Computed values

tetragonal ScTi₂Fe₃ (P4/mmm) by SevenNet-l3i5 (machine-learned potential) -> polycrystalline shear modulus in the Voigt-Reuss-Hill approximation 52.78 GPa, Hill-averaged Young's modulus 141.8 GPa, C11 278.6 GPa, C12 84.13 GPa, C13 91.66 GPa, C33 260.9 GPa
BaCo3Cu2 (P6/mmm) by MACE-MPA-0 (machine-learned potential) -> polycrystalline shear modulus in the Voigt-Reuss-Hill approximation 33.22 GPa, Hill-averaged Young's modulus 89.12 GPa, C11 126.0 GPa, C12 84.62 GPa, C13 64.92 GPa, C33 162.9 GPa
monoclinic Pb₄CdTe₅ (C2/m) by MACE-MPA-0 (machine-learned potential) -> polycrystalline shear modulus in the Voigt-Reuss-Hill approximation 17.13 GPa, Hill-averaged Young's modulus 44.84 GPa, Poisson's ratio (Voigt–Reuss–Hill average) 0.309, isotropic aggregate VP 2.833 km s⁻¹, transverse elastic wave velocity in the polycrystal 1.489 km s⁻¹, θD^el 153.1 K
tetragonal BeMgO₂ (I4̄2d) by PET-OMat-S (machine-learned potential) -> polycrystalline shear modulus in the Voigt-Reuss-Hill approximation 71.76 GPa, Hill-averaged Young's modulus 185.8 GPa, C11 241.0 GPa, C12 114.7 GPa, C13 128.7 GPa, C33 159.3 GPa
tetragonal Cu₅PdNi₂ (I4/mmm) by EAM (force field) -> polycrystalline shear modulus in the Voigt-Reuss-Hill approximation 48.96 GPa, Hill-averaged Young's modulus 129.7 GPa, C11 159.9 GPa, C12 111.1 GPa, C13 103.2 GPa, C33 154.2 GPa
monoclinic Ir₄In₃Pb₃ (P2/m) by PET-MAD-S 1.6 (machine-learned potential) -> polycrystalline shear modulus in the Voigt-Reuss-Hill approximation 36.59 GPa, Hill-averaged Young's modulus 98.56 GPa, Poisson's ratio (Voigt–Reuss–Hill average) 0.347, isotropic aggregate VP 3.345 km s⁻¹, transverse elastic wave velocity in the polycrystal 1.619 km s⁻¹, θD^el 197.5 K
trigonal Fe₃Pt₂Ni (P3m1) by SevenNet-l3i5 (machine-learned potential) -> polycrystalline shear modulus in the Voigt-Reuss-Hill approximation 47.66 GPa, Hill-averaged Young's modulus 135.4 GPa, C11 328.0 GPa, C12 276.8 GPa, C13 225.2 GPa, C33 455.9 GPa
tetragonal Cd₂ZnSe₂Te (I4̄m2) by Stillinger-Weber (force field) -> polycrystalline shear modulus in the Voigt-Reuss-Hill approximation 23.90 GPa, Hill-averaged Young's modulus 62.14 GPa, C11 85.57 GPa, C12 30.55 GPa, C13 39.06 GPa, C33 77.86 GPa
tetragonal Fe₄Co₃Pd (I4/mmm) by MACE-MPA-0 (machine-learned potential) (remark: doubtful: it relaxed to a cell whose proportions differ from the given one's by over 8%) -> polycrystalline shear modulus in the Voigt-Reuss-Hill approximation 78.66 GPa, Hill-averaged Young's modulus 208.0 GPa, C11 329.1 GPa, C12 83.12 GPa, C13 172.7 GPa, C33 237.5 GPa
cubic double perovskite Ba₂MgWO₆ by GGA-PBEsol -> polycrystalline shear modulus in the Voigt-Reuss-Hill approximation 81.88 GPa, Hill-averaged Young's modulus 204.6 GPa, Poisson's ratio (Voigt–Reuss–Hill average) 0.249, isotropic aggregate VP 5.792 km s⁻¹, transverse elastic wave velocity in the polycrystal 3.347 km s⁻¹
orthorhombic CdTe (Pnma), at the lattice parameters of HgTe by rev-vdW-DF2 -> polycrystalline shear modulus in the Voigt-Reuss-Hill approximation 9.69 GPa, Hill-averaged Young's modulus 25.24 GPa, Poisson's ratio (Voigt–Reuss–Hill average) 0.303; vs experimental value: unstrained CdTe (F-43m): shear modulus 14.2 GPa, Young's modulus 36.5 GPa; unstrained CdTe (zincblende, F-43m): Poisson's ratio 0.41
trigonal NaCrS₂ (P3̄m1) by r²SCAN -> polycrystalline shear modulus in the Voigt-Reuss-Hill approximation 42.09 GPa, Hill-averaged Young's modulus 104.0 GPa, C11 141.9 GPa, C12 40.93 GPa, C13 28.84 GPa, C33 114.4 GPa